Computed values

According to DFT (LDA), a carbon dopant on a nitrogen site (C_N) in AgIrBa₂N [P4/mmm, #123] (sublattice concentration 1/6) (remark: doubtful: it includes the strain energy of another functional's geometry) has a substitutional energy of 2.2 eV. According to DFT (LDA), the SnKF₃(101̄1) surface [R3̄, #148] (5.3 Å thick film) has an EA of 1.6 eV. At the AM05 level, Ti3NbPt12 [P4/mmm] shows an average DOS within approximately ±0.4 eV of the Fermi level of 0.996 states/eV per atom. At the DFT (r2SCAN) level, a neutral Ga-on-Al antisite (site 2 of 2) in Ga4Al2P3As3 [Pm] (24-atom cell, from the pure elements) shows a defect formation energy of 0.4 eV. At the hybrid DFT (HSE06) level, VZrHf₂N₄ [R3m, #160] shows an average DOS within approximately ±0.2 eV of the Fermi level of 0.351 states/eV per atom. At the DFT (PBEsol) level, a neutral tin monovacancy (V_Sn) (7-fold site) in Sn₇Ni₃ [Im3̄m, #229] (40-atom supercell, Sn-rich conditions) (remark: doubtful) shows a defect formation energy of 0.0 eV. According to mBEEF, Hf substituting for In in Nb3In [Pm-3n] (1 in 8) has an average DOS within approximately ±0.4 eV of the Fermi level of 1.150 states/eV per atom. According to r²SCAN+SOC, the Pt₂TaSi₃(110) surface [Pmc2₁, #26] (10.0 Å thick film) has a WF of 4.9 eV.